Simulation summary

Q: What does r²SCAN give for monoclinic La$_{2}$Dy$_{3}$Pt$_{4}$ intermetallic [P2$_{1}$/c]?
A: The density is 11.73 g/cm³, the ΔE vs. competing phases is -9 meV atom⁻¹ and the DOS at the Fermi level is 0.72 per eV per atom.

Task: estimate the r²SCAN+rVV10 result for orthorhombic strontium lanthanum oxide Sr$_{2}$La$_{2}$O$_{5}$ [Cmce].
Answer: total magnetic moment per atom 0.00 μ_B/atom

Task: estimate the Boltzmann equation in the hybrid HSE06 result for Zn2SnGeP4 [I-4].
Answer: proportion of lattice thermal conductivity due to interband phonon tunnelling at 300 K (Boltzmann transport, HSE06) 0.24 %, anisotropy factor κ$_{lat}$(max)/κ$_{lat}$(min) at T = 300 K from the BTE with the HSE06 hybrid functional 1.00, LTC in the most thermally resistive direction at 300 K from the phonon Boltzmann equation at the HSE06 level 32.86 W/(m·K), mean frequency-normalised phonon linewidth at 300 K from HSE06 Boltzmann transport 0.64 % and orientation-averaged phonon thermal conductivity at 300 K calculated with the HSE06 hybrid functional 32.9 W/(m·K)

Q: What does strained cells' levels (r²SCAN, without spin-orbit coupling) give for CaBi2Ta2O9 [Cmc21]?
A: The hole deformation potential Ξ$_{h}$ is 1.7 eV.

Task: estimate the r²SCAN+rVV10 result for orthorhombic calcium lead telluride CaPb$_{3}$Te$_{4}$ [Cmmm].
Answer: formation enthalpy -0.83 eV atom⁻¹

Task: estimate the r²SCAN+rVV10, quasi-harmonic to first order result for tetragonal vanadium telluride VTe$_{4}$ [P4/mcc].
Answer: linear thermal expansivity α averaged from 300 K to 1000 K using the r2SCAN meta-GGA 13.3 ppm/K, thermal pressure coefficient αK_T at 300 K calculated with r²SCAN 1.36 MPa/K, average Grüneisen parameter at 300 K from dispersion-corrected r2SCAN 1.001 and α$_{V}$/3 at 300 K (r2SCAN) 13.0 ppm/K

Q: What does r²SCAN give for the (121) surface plane of orthorhombic holmium iron germanide Ho$_{3}$Fe$_{4}$Ge$_{4}$ [Immm]?
A: The work function Φ is 3.95 eV.

Task: estimate the r²SCAN+U+rVV10 result for CaCoF6 [R-3].
Answer: bulk modulus 33 GPa

Q: What does r²SCAN+rVV10 give for trigonal SnSiTe$_{3}$ [P$\bar{3}$1m]?
A: The formation enthalpy is -0.19 eV atom⁻¹.

Q: What does r²SCAN+rVV10 give for orthorhombic Sc$_{3}$Ga$_{4}$ intermetallic [Immm]?
A: The formation enthalpy is -0.65 eV atom⁻¹.

Task: estimate the HSE06 with spin-orbit coupling where it matters, at 300 K result for weberite Sr$_{2}$Sb$_{2}$O$_{7}$ (carriers: electrons).
Answer: HSE06 electron DOS mass 0.34 m0

Task: estimate the DD-r²SCANH with spin-orbit coupling result for K2NiF4-type Ba$_{2}$ZrO$_{4}$.
Answer: excess of the smallest direct bandgap over the fundamental bandgap at the DD-r2SCANH level 0.16 eV

Q: What does r²SCAN+rVV10 give for the (114) surface of RbPb2Sn2 [I4/mmm]?
A: The work function Φ is 3.51 eV.

Q: What does HSE give for tetragonal silver zinc gallium sulfide AgZn$_{2}$GaS$_{4}$ [I$\bar{4}$2m]?
A: The static dielectric constant κ is 8.5.

Q: What does r²SCANh give for monoclinic lutetium molybdenum oxide Lu$_{2}$MoO$_{6}$ [C2/c]?
A: The static dielectric constant κ is 17.4.

Task: estimate the HSE result for orthorhombic magnesium molybdenum nitride Mg$_{3}$MoN$_{4}$ [Pmn2$_{1}$].
Answer: calculated energy gap 4.26 eV

Q: What does PBE0, of the electrons alone, at long wavelengths give for rhombohedral SrHf(BO$_{3}$)$_{2}$ [R$\bar{3}$]?
A: The Δn is 0.118 and the refractive index (RI) is 1.728.

Task: estimate the r²SCAN result for the (0001) surface plane of rhombohedral calcium tin selenide Ca$_{3}$SnSe$_{4}$ [R$\bar{3}$m] (remark: may be polar).
Answer: surface energy 1.64 J/m²

Task: estimate the r²SCAN+rVV10 result for rhombohedral lanthanum bismuth oxide LaBiO$_{3}$ [R3c].
Answer: shear elastic modulus 19 GPa and Young's modulus of elasticity 52 GPa

Q: What does r²SCAN give for cubic YPt$_{2}$ intermetallic [Fd$\bar{3}$m]?
A: The root-mean-square band velocity at E$_{F}$ is 4.74 10⁵ m/s, the a-axis plasma energy ħω_p is 3.74 eV, the ħω_p,b is 3.74 eV and the plasma frequency along the c axis is 3.74 eV.

Task: estimate the HSE result for SrSi7P10 [P1].
Answer: calculated energy gap 1.36 eV

Q: What does Boltzmann equation in r²SCAN+U, with La's mass set to 88.9 give for Sr6LaMn(BO3)6 [P-1] (temperature: 300, mass of: La, mass: 88.9)?
A: The average phonon linewidth-to-frequency ratio at 300 K from the r2SCAN+U Boltzmann transport equation with the mass of one element modified is 3.82 %, the interband tunnelling share of the lattice thermal conductivity at 300 K (Boltzmann equation, r²SCAN+U, modified mass for one element) is 32.77 %, the τ$_{4ph}$⁻¹/τ$_{tot}$⁻¹ of heat-carrying modes (300 K, BTE, r²SCAN+U, modified mass for one element) is 13.8 % and the mean free path above which phonons carry half of the heat at 300 K (Boltzmann transport equation, r²SCAN+U, altered mass for one element) is 11.0 nm.

Q: What does r²SCAN give for the (0001) surface plane of rhombohedral Hf$_{2}$Zr$_{2}$C$_{3}$O [R$\bar{3}$m]?
A: The surface energy is 1.23 J/m².

Q: What does r²SCAN+rVV10 give for monoclinic silver cadmium gallium telluride AgCd$_{2}$GaTe$_{4}$ [Cm]?
A: The bulk modulus is 42 GPa.